Computed values

PBEsol on r²SCAN geometries run on tantalum mononitride in P6̄2m, Mo dissolved, chemical-potential range limited by precipitation of the pure elements or by vacancies forming spontaneously, without other compounds as competing phases (remark: not checked against measurements; may not be converged with the cell's size; this route is in doubt) finished: Q_int (equilibrium, Ta-rich, from the most stable site) = 9.69 eV, Q_int (equilibrium, N-rich, from the most stable site) = 12.37 eV